Calculated properties

| Formula | Space group | Theory | Result |
|---|---|---|---|
| La2Rh3SnGe4 | P-4m2 | r2SCAN | per-atom electron population of the occupied La(5d) states 2.2; mean energy of the filled lanthanum 5d states measured from the Fermi level -2.56 eV; per-atom electron population of the occupied La(4f) states 0.2; mean energy of the filled lanthanum 4f states measured from the Fermi level -1.76 eV; per-atom electron population of the occupied Rh(4d) states 8.4; mean energy of the filled rhodium 4d states measured from the Fermi level -2.49 eV |
| rubidium barium cerium sulfide Rb2BaCeS4 | Imma, No. 74 | r²SCAN+rVV10 | per-atom electron population of the occupied Rb(4p) states 6.0; band center ε_4p − E_VBM of occupied Rb states -10.09 eV; per-atom electron population of the occupied Ba(5p) states 6.0; band center ε_5p − E_VBM of occupied Ba states -11.57 eV; per-atom electron population of the occupied Ce(5d) states 2.1; per-atom electron population of the occupied Ce(4f) states 1.0 |
| pyroxene NaGe2VO6 | - | r²SCAN+U | per-atom electron population of the occupied O(2p) states 5.1; band center ε_2p − E_VBM of occupied O states -4.10 eV |
| Y2Tl3SbSe6 | C2/m, No. 12 | r²SCAN+rVV10 | per-atom electron population of the occupied Sb(5p) states 2.3; per-atom electron population of the occupied Se(4p) states 4.6; band center ε_4p − E_VBM of occupied Se states -2.63 eV |
| barium cobalt germanide BaCo2Ge2 | I4/mmm, No. 139 | r2SCAN | per-atom electron population of the occupied Ba(5p) states 6.0; mean energy of the filled barium 5p states measured from the Fermi level -13.55 eV; per-atom electron population of the occupied Co(3d) states 7.9; mean energy of the filled cobalt 3d states measured from the Fermi level -2.04 eV; per-atom electron population of the occupied Ge(4s) states 1.6; mean energy of the filled germanium 4s states measured from the Fermi level -8.72 eV |
| Sc3Ni2IrAl3 intermetallic | P-62m, No. 189 | r2SCAN | per-atom electron population of the occupied Sc(3d) states 1.8; mean energy of the filled scandium 3d states measured from the Fermi level -2.01 eV; per-atom electron population of the occupied Ni(3d) states 8.9; mean energy of the filled nickel 3d states measured from the Fermi level -2.02 eV; per-atom electron population of the occupied Ir(5d) states 8.2; mean energy of the filled iridium 5d states measured from the Fermi level -3.18 eV |
| BaK2SbF | P4/mmm, No. 123 | r²SCAN+rVV10 | per-atom electron population of the occupied Sb(5p) states 4.8; band center ε_5p − E_VBM of occupied Sb states -0.99 eV; per-atom electron population of the occupied F(2p) states 5.7; band center ε_2p − E_VBM of occupied F states -6.46 eV |
| WPd4Pt4 intermetallic | I4/mmm, No. 139 | r2SCAN | per-atom electron population of the occupied W(5d) states 4.6; mean energy of the filled tungsten 5d states measured from the Fermi level -3.99 eV; per-atom electron population of the occupied Pd(4d) states 9.2; mean energy of the filled palladium 4d states measured from the Fermi level -2.98 eV; per-atom electron population of the occupied Pt(5d) states 8.9; mean energy of the filled platinum 5d states measured from the Fermi level -3.57 eV |
| bismuth manganese fluoride Bi2MnF12 | P1, No. 1 | r²SCAN+U | per-atom electron population of the occupied F(2p) states 5.5; band center ε_2p − E_VBM of occupied F states -2.14 eV |
| inverse Heusler NiMn2Ge | - | r2SCAN | per-atom electron population of the occupied Ge(4p) states 3.5; mean energy of the filled germanium 4p states measured from the Fermi level -4.41 eV |
| SnY4TeSe2 | P2/m, No. 10 | r²SCAN+rVV10 | per-atom electron population of the occupied Te(5s) states 1.6; mean energy of the filled tellurium 5s states measured from the Fermi level -12.72 eV; per-atom electron population of the occupied Te(5p) states 4.5; mean energy of the filled tellurium 5p states measured from the Fermi level -4.33 eV; per-atom electron population of the occupied Se(4p) states 4.6; mean energy of the filled selenium 4p states measured from the Fermi level -5.02 eV |
| lanthanum nickel gold arsenide La2Ni4AuAs3 | P-4m2, No. 115 | r2SCAN | per-atom electron population of the occupied La(5d) states 2.3; mean energy of the filled lanthanum 5d states measured from the Fermi level -2.96 eV; per-atom electron population of the occupied La(4f) states 0.2; mean energy of the filled lanthanum 4f states measured from the Fermi level -2.01 eV; per-atom electron population of the occupied Ni(3d) states 8.9; mean energy of the filled nickel 3d states measured from the Fermi level -1.76 eV |
| CuCaSbTe3 | P21/m, No. 11 | r²SCAN+rVV10 | per-atom electron population of the occupied Cu(3d) states 9.8; band center ε_3d − E_VBM of occupied Cu states -2.43 eV; per-atom electron population of the occupied Sb(5s) states 1.9; band center ε_5s − E_VBM of occupied Sb states -9.09 eV; per-atom electron population of the occupied Sb(5p) states 2.6; per-atom electron population of the occupied Te(5s) states 1.8 |
| Ca3Pt2Sn7 intermetallic | Cmmm, No. 65 | r2SCAN | per-atom electron population of the occupied Pt(5d) states 9.1; mean energy of the filled platinum 5d states measured from the Fermi level -3.78 eV; per-atom electron population of the occupied Sn(5s) states 1.6; mean energy of the filled tin 5s states measured from the Fermi level -7.37 eV; per-atom electron population of the occupied Sn(5p) states 2.9; mean energy of the filled tin 5p states measured from the Fermi level -3.04 eV |
| gadolinium tin oxide Gd5Sn3O | P63/mcm, No. 193 | r2SCAN | per-atom electron population of the occupied Gd(5d) states 2.0; mean energy of the filled gadolinium 5d states measured from the Fermi level -2.15 eV; per-atom electron population of the occupied Gd(4f) states 7.0; mean energy of the filled gadolinium 4f states measured from the Fermi level -5.54 eV; per-atom electron population of the occupied Sn(5s) states 1.3; mean energy of the filled tin 5s states measured from the Fermi level -7.27 eV |
| C2H5N3O4S2 | P212121, No. 19 | r²SCAN+rVV10 | per-atom electron population of the occupied C(2p) states 2.4; band center ε_2p − E_VBM of occupied C states -5.61 eV; per-atom electron population of the occupied H(1s) states 0.5; band center ε_1s − E_VBM of occupied H states -8.04 eV; per-atom electron population of the occupied O(2p) states 4.9; band center ε_2p − E_VBM of occupied O states -3.57 eV |